We ran r2SCAN+rVV10 with HSE06 band edges on interstitial H (Hᵢ) in orthorhombic Ag₂SnTeSe₂ (No. 36) (in the growth regime where the defect forms most readily) and found that its ΔHf (EF = E_VBM + Eg/2) is 1.18 eV.
We ran r²SCAN on the (Ge_Si + Si_Ge) defect complex in monoclinic Ti₂GeSi (No. 11) (charge: 0) and found that its swap energy ΔE_swap for two nearby atoms is 0.16 eV.
We ran HSE06 on the O vacancy (V_{O}) in rhombohedral Y₆SeO₁₂ (No. 148) (Wyckoff site 18f, x = 0.04, y = 0.18, z = 0.89) (remark: further charges may be stable) and found that its (2+/0) transition level above the valence band is 1.88 eV and its (2+/0) transition level below the conduction band is 2.04 eV.
We ran r2SCAN with HSE06 band edges on Se on S's site in Sc2Se2S (C2/m) (in the growth that favours it most) and found that its E_f(q = 0, EF = E_VBM) is -0.01 eV.
We ran r2SCAN+rVV10 with HSE06 band edges on a C atom occupying a Sb lattice site (C_{Sb}) in orthorhombic Ba₂MgBiSb (No. 36) (in the growth regime where the defect forms most readily) and found that its ΔHf (EF = E_VBM + Eg/2) is 3.57 eV.
When the (10-2) surface of SrBON (P21/c) (ending in O over B, from the bulk band edges) is calculated with HSE06, the IP is 5.39 eV.
When a P antisite on the Ga site (P_{Ga}) in cubic In₇GaP₈ (No. 216) is calculated with DD-RSH-CAM (remark: further charges may be stable), the (2+/+) double donor level above the valence band is 0.79 eV, the (2+/+) double donor level below the conduction band is 0.67 eV, the (+/0) donor level above the valence band is 1.01 eV and the (+/0) donor level below the conduction band is 0.45 eV.
We ran r²SCAN on the monoclinic BaSn₂O₃(111) surface (No. 15) (top layer Sn, then Ba) and found that its specific surface energy is 0.30 J m⁻².
We ran r²SCAN on the neutral Rh vacancy (V_{Rh}) in tetragonal Mg₂CrRh₅B₂ (No. 127) (Wyckoff 8j, x = 0.07, y = 0.22, z = 0.5, rhodium-rich growth) and found that its E_f is 2.42 eV.
When a complex of a Ti atom occupying a Hf lattice site and interstitial H (Ti_{Hf}–Hᵢ) in polar orthorhombic hafnium(IV) oxide (No. 29) is calculated with PBE0, the binding energy Eb for Ti_{Hf}⁺ + Hᵢ⁺ -> (Ti_{Hf}-Hᵢ)²⁺ (> 0 is attractive) is 0.19 eV, the binding energy Eb for Ti_{Hf}⁰ + Hᵢ⁺ -> (Ti_{Hf}-Hᵢ)⁺ (> 0 is attractive) is 0.20 eV, the binding energy Eb for Ti_{Hf}⁻ + Hᵢ⁺ -> (Ti_{Hf}-Hᵢ)⁰ (> 0 is attractive) is 0.54 eV, the binding energy Eb for Ti_{Hf}⁻ + Hᵢ⁻ -> (Ti_{Hf}-Hᵢ)²⁻ (> 0 is attractive) is 0.00 eV and the binding energy Eb for Ti_{Hf}²⁻ + Hᵢ⁻ -> (Ti_{Hf}-Hᵢ)³⁻ (> 0 is attractive) is -0.02 eV.
When the triclinic Sr₄Hf₃SnO₁₂(001) surface (No. 2) (top layer 2 O, then HfSn and, on the other side, top layer Sr₂O₂, then 2 O and 2 Hf) is calculated with r²SCAN, the averaged surface energy E_surf is 1.31 J m⁻², the occupied surface-state energy referenced to the valence band top is 0.66 eV, the unoccupied surface-state depth (Ec − Ess) is 1.40 eV and the directionally averaged mean tensile surface stress f is 1.7 N/m.
We ran r²SCAN on a neutral P vacancy in EuCd2P2 (P-3m1) (P-rich) and found that its defect formation energy (no ionic relaxation) is 2.90 eV and its change in net magnetisation is 0.8 μB.
When the (10-10) surface of Pr3WO6(BO3) (P63) (ending in 2 O over O, from the bulk band edges) is calculated with r²SCAN (remark: 4f levels left out), the IP is 7.53 eV.
We ran HSE06 on the B vacancy (V_{B}) in monoclinic neodymium metaborate (No. 15) (Wyckoff position 4e at (0, 0.78, 0.25)) (remark: 4f levels left out) and found that its (3+/2+) triple donor level above the valence band is 0.14 eV, its (3+/2+) triple donor level below the conduction band is 7.24 eV, its (2+/+) double donor level above the valence band is 0.38 eV, its (2+/+) double donor level below the conduction band is 7.00 eV, its (+/-) transition level above the valence band is 1.84 eV and its (+/-) transition level below the conduction band is 5.54 eV.
When the (110) surface of Ca5Ag4Zn (P4/mmm) (ending in Ca5Ag4Zn over Ca5Ag4Zn) is calculated with r²SCAN, the specific surface energy is 0.67 J m⁻².
When a complex of a Si atom occupying a Zn lattice site and a Si atom occupying a Zn lattice site (Si_{Zn}–Si_{Zn}) in zinc monoxide is calculated with HSE06 (remark: Si_Zn–Si_Zn(+4) may not be converged), the binding energy Eb for Si_{Zn}²⁺ + Si_{Zn}²⁺ -> (Si_{Zn}-Si_{Zn})⁴⁺ (> 0 is attractive) is -2.23 eV.
We ran r2SCAN with HSE06 band edges on a Bi self-interstitial (Biᵢ) in triclinic bismuth orthoniobate (No. 2) (in the growth regime where the defect forms most readily) (remark: further charges may be stable) and found that its ΔHf (EF = E_VBM + Eg/2) is 2.37 eV.
We ran HSE06 on a complex of a S atom occupying an O lattice site and interstitial H (S_{O}–Hᵢ) in monoclinic gallium sesquioxide and found that its metastable (4+/3+) transition level above the valence band is 0.29 eV, its metastable (4+/3+) transition level below the conduction band is 3.90 eV, its metastable (3+/2+) triple donor level above the valence band is 1.84 eV, its metastable (3+/2+) triple donor level below the conduction band is 2.35 eV, its metastable (2+/+) double donor level above the valence band is 0.74 eV and its metastable (2+/+) double donor level below the conduction band is 3.45 eV.
We ran HSE06 on the (11-2) surface of Sb2Se3 (P21/c) (ending in Se over Se (out of SbSe), half a plane of Se, Sb (out of SbSe) and Sb, from the bulk band edges) and found that its electron affinity is 4.49 eV. Experimentally, Sb2Se3 (Pnma) has an electron affinity of 4.15 eV.
When monoclinic CaCdSn₂Se₄ (No. 10) is calculated with r2SCAN+rVV10 with HSE06 band edges, the p-type doping limit above the VBM is -0.37 eV and the n-type Fermi-level limit below the conduction band edge is 0.10 eV.
We ran r2SCAN with HSE06 band edges on a F atom occupying an O lattice site (F_{O}) in columbite-type zinc metavanadate (8d site (0.25, 0.36, 0.4)) (remark: further charges may be stable) and found that its (+/0) donor level above the valence band is 2.78 eV and its (+/0) donor level below the conduction band is 0.73 eV.
When an Al atom occupying a Zn lattice site (Al_{Zn}) in cubic Zn₃BeTe₄ (No. 215) (in the growth regime where the defect forms most readily) is calculated with r2SCAN+rVV10 with HSE06 band edges, the ΔHf (EF = E_VBM + Eg/2) is 0.55 eV.
We ran DD-RSH-CAM on an I antisite on the S site (I_{S}) in monoclinic Ac₃Si₂S₈I (No. 15) (Wyckoff site 8f, x = 0.07, y = 0.15, z = 0.54) and found that its (+/-) transition level above the valence band is 2.94 eV and its (+/-) transition level below the conduction band is 1.67 eV.
We ran r²SCAN on the rhombohedral MoAl₅(101̄1) surface (No. 167) (top layer Al, then Al, Al, Al and Mo and, on the other side, top layer Al, then Mo) and found that its averaged surface energy E_surf is 1.73 J m⁻² and its directionally averaged mean tensile surface stress f is 1.4 N/m.
When the (11-20) surface of BaFe2Al9 (P6/mmm) (ending in half a plane of Al over 2 Al and BaFe2Al3) is calculated with r²SCAN, the surface relaxation Δz of the outer Al atoms (relative to the slab center, outward positive) is -0.28 Å.
We ran r2SCAN+rVV10 on the rhombohedral Ba₄O₃(011̄2) surface (No. 166) (top layer Ba, then half a layer of O, Ba and O) and found that its E_vac − EF is 2.58 eV.
When a Cl atom occupying an O lattice site (Cl_{O}) in beta-cesium sulphate (Wyckoff 4c, x = 0.44, y = 0.25, z = 0.59) is calculated with r2SCAN with HSE06 band edges, the zero-phonon line (ZPL) for hole capture at q = -1 is 3.61 eV, the structural relaxation energy after a defect of charge -1 captures a hole is 1.48 eV, the mean energy of the phonons coupled to hole capture by a centre of charge -1 is 59 meV, the crossing-point barrier for nonradiative multiphonon hole capture by the center in charge state -1 is 0.77 eV, the peak photon energy emitted if hole capture by the -1 charge state is radiative is 2.14 eV and the full width at half maximum of the emission band at 300 K for hole capture at charge -1 is 0.77 eV.
We ran r2SCAN+rVV10 with HSE06 band edges on interstitial H (Hᵢ) in tetragonal Ag₂BeSnSe₄ (No. 82) (remark: further charges may be stable) and found that its (+/-) transition level above the valence band is 1.16 eV and its (+/-) transition level below the conduction band is 0.28 eV.
When triclinic Bi₂Cu₅B₄O₁₄ (No. 2) is calculated with r²SCAN, the magnetization M is 0.04 μ_B/atom.
We ran r²SCAN on cubic La₆Pd₆P₁₇ (No. 217) and found that its nearest-neighbour P–P distance is 2.21 Å, its first-neighbor distance r(Pd–P) is 2.35 Å and its first-neighbor distance r(La–P) is 2.99 Å.
We ran HSE06 on the monoclinic monocalcium gallate(100) surface (top layer half a layer of Ca, then O, from the bulk band edges) and found that its electron affinity is 2.13 eV.
When Li on Mg's site in Cu2MgTiS4 (I-42m) (in the growth that favours it most) is calculated with r2SCAN with HSE06 band edges, the E_f(q = +1, EF = E_VBM) is 1.44 eV, the E_f(q = 0, EF = E_VBM) is 0.95 eV and the E_f(q = -1, EF = E_VBM) is 1.11 eV.